Computed values

crystal; symmetry; system; method; remark; result
bare amorphous HfO2; -; "O atom (in C2H5O; bonded to C, and to Hf of the surface; accepting an H bond from O) of reacted EtOH (split into C2H5O (on Hf) and H (on O)), coverage 0.84 per nm²"; PBEsol ΔSCF on r2SCAN+rVV10 geometries; "not checked against measurements; one small patch, and a learned potential made the glass; other products may be lower"; ΔEB(O 1s) relative to O bonded to H and C in gas-phase EtOH -2.29 eV
amorphous In-Ga-Zn oxide (In:Ga:Zn = 3:1:1); -; O atom (bonded to 2 In and 1 Ga at 1.86 to 2.18 Å) (the lower in coupling of 2 such), defect-free, quenched sample 5; HSE06 on r2SCAN geometries; "such values missed their lab check; a learned potential made the glass"; oxygen-17 quadrupolar coupling C_Q 5.15 MHz
dangling bond on an As atom bonded to one Al, one Ga and one In, near the interface of Al₂O₃ with As-terminated In₀.₅Ga₀.₅As(001); -; 1.1 Å into the In0.5Ga0.5As from interface 1, the upper As-terminated (001) face of In0.5Ga0.5As against Al2O3, total charge 0, reaction: As-H + H′2 → As-H′ + HH′; HSE06; "one path at one site in one model; an end point may not be fully relaxed; not checked against measurements"; "energy of the reaction's starting structure, taking the isolated uncharged passivated site plus H2 in vacuum as zero 0.56 eV; product-state energy referenced to the isolated neutral passivated defect and gaseous H2 0.56 eV"
hydroxylated α-cristobalite SiO2(101) (single silanols, 4.9 OH/nm²); -; "S atom (in C2H7NSSb; bonded to H and Sb) of the adsorbed product of the step O-Sb(NMe2)2* + H2S → O-Sb(NMe2)(SH)* + HNMe2 (earlier: Sb(NMe2)3 binds at O-H and loses NMe2 as HNMe2), areal coverage of 0.61 per square nanometer"; HSE06 ΔSCF on r2SCAN+rVV10 geometries; "its lab check passed, but had no case like this; the product may have lower forms; less sure, as electrons probably drifted into a level that the hole pulls down"; EB(S 2p3/2) (adsorbate-free surface E_vac = 0, calibrated to one experimental line) 168.51 eV
orthorhombic MoN; Pnma; V_N–P complex, P with 6 Mo and 6 N neighbors; r2SCAN+rVV10 on rescaled r2SCAN geometries; "not checked against measurements; the small cell strains the interstitial, raising its energy"; "binding energy Eb between the vacancy and the P interstitial (zero-point vibrations omitted, positive if binding is favourable) 4.50 eV; trapping energy of interstitial phosphorus at the vacancy (positive if trapping is favourable, including r2SCAN zero-point energy) 4.50 eV"
a-As2Se3; -; one CO2 molecule; r2SCAN on r2SCAN+rVV10 geometries; "not checked against measurements; a learned potential made the glass; in some cells a lower path may be missing, or the top is approximate, as no saddle converged"; "median percolation barrier for permeation through 5 glass cells, each measured from the free gas 1.25 eV; median Ea for diffusion (highest transition state on the easiest route through the glass vs. the most stable site, n = 5 cells) 1.15 eV"
cubic MgO; Fm-3m; F-Al pair (F(O)–Al(Mg)), global-minimum configuration found for each charge state; HSE06; not checked against measurements; "hydrostatic strain-induced shift in formation energy for charge state q = 0 at ΔV/V = -1.5% 160 meV; hydrostatic strain-induced shift in formation energy for charge state q = 0 at ΔV/V = +1.5% -160 meV; strain-induced change in formation energy of the defect in charge state 0, most favourable orientation, (001) biaxial strain of -2% 23 meV; strain-induced change in formation energy of the defect in charge state 0, most favourable orientation, (001) biaxial strain of +2% -421 meV; change in defect formation energy at -1% strain under uniaxial stress along [110] for charge state 0, most favorable orientation 16 meV; change in defect formation energy at +1% strain under uniaxial stress along [110] for charge state 0, most favorable orientation -130 meV"
pristine C54 TiSi2(001); -; "surface Si atom (bonded to Si and 3 Ti, and to N of the adsorbate; 0.1 Å above the adsorbate-free surface's top heavy atom) beside intact adsorbed SiH2(NHtBu)2, areal coverage of 0.64 per square nanometer"; RPBE ΔSCF on r2SCAN+rVV10 geometries; "its lab check passed, but had no case like this; the thin slab distorts; the surface is metastable, as it has a lower form; at best metastable, as a reacted form is lower"; "Si 2p3/2 binding energy (referenced to the Fermi level, calibrated to one measured line) 99.63 eV; Si 2p3/2 core-level shift with respect to the substrate line 0.56 eV"